We ran r2SCAN+rVV10 on Cs5RbPtTe2 (space group Amm2) and found that its E_f is -0.85 eV atom⁻¹.

When Pt4Zn11Al (space group P4/mmm) is calculated with r²SCAN, the E_f is -0.47 eV atom⁻¹.